formula	case	theory	calculated direct band gap [eV]
ordered GeS0.5Se0.5	2D slab	HSE06@PBE	2.072